Computed values

We ran GGA-PBEsol on the (0001) surface of Ba3RuN3 (P63/m) (5.5 Å film) and found that its DOS near EF (about ±0.2 eV) is 1.196 states/eV per atom.
When the (110) surface of PdAl (P213) (13.7 Å film) is calculated with r²SCAN, the DOS near EF (about ±0.2 eV) is 0.346 states/eV per atom.
When hexagonal SnTe (P6_3/mmc) is calculated with r²SCAN, the DOS near EF (about ±0.2 eV) is 0.148 states/eV per atom.
We ran optB88-vdW on a (10-11) film of Sr4In2Ga (about 14 Å thick, orientation given in the ordered crystal's axes, with lanthanum in place of the outermost strontium) and found that its DOS near EF (about ±0.2 eV) is 0.833 states/eV per atom.
When the (110) face of tetragonal GaSn2Bi (I-42d) (6.8 Å thick film) is calculated with WC, the DOS near EF (about ±0.2 eV) is 0.242 states/eV per atom.
When the (101) face of tetragonal Y4Sc3 (I4/mmm) (3.4 Å thick film) is calculated with r²SCAN, the DOS near EF (about ±0.2 eV) is 3.112 states/eV per atom.
We ran AM05 on the (110) face of tetragonal Zr5Rh4Cu (P4/mmm) (7.0 Å thick film) and found that its DOS near EF (about ±0.2 eV) is 0.758 states/eV per atom.
When the (101) surface of Ta5Mo4Pt (P4/mmm) (12.6 Å film) is calculated with HISS (remark: doubtful: the cells may differ in a second way, such as a distortion that only some of them made, so their differences needn't come from the stated change), the DOS near EF (about ±0.2 eV) is 0.487 states/eV per atom.
When the (010) face of monoclinic Ag3O4 (P2_1/c) (13.8 Å thick film) is calculated with LDA, the DOS near EF (about ±0.2 eV) is 0.563 states/eV per atom.
We ran HISS on the (100) face of tetragonal Ti3GaC (P4/mbm) (8.7 Å thick film) and found that its DOS near EF (about ±0.2 eV) is 0.429 states/eV per atom.
We ran r²SCAN on the (100) face of tetragonal Ba2Au5Ga (I4mm) (13.0 Å thick film) (remark: doubtful: the cells may differ in a second way, such as a distortion that only some of them made, so their differences needn't come from the stated change) and found that its DOS near EF (about ±0.2 eV) is 0.394 states/eV per atom.
We ran SOGGA on orthorhombic Hf2ZrTaSi2 (Fmm2) and found that its DOS near EF (about ±0.2 eV) is 0.421 states/eV per atom.